r²SCAN gives LuCuSbF (No. 129) a mean atomic volume of 17 Å^3/atom. r²SCAN gives LiBeRuO4 (Pnma) a mean atomic volume of 9 Å^3/atom.